First-principles data

Au₃AgZn₄ in R3̄m, #166, [0001], [112̄0] shear strain component = +3.38% by PET-OMat-S (machine-learned potential) → E_strain 0.945 meV atom⁻¹, shear stress component 0.545 GPa